Simulation summary

When the (110) surface of VNi2Ga [Fm-3m] (8.1 Å film) is calculated with HSE06 (remark: doubtful: it includes the strain energy of another functional's geometry), the surface energy γ is 2.08 J/m^2.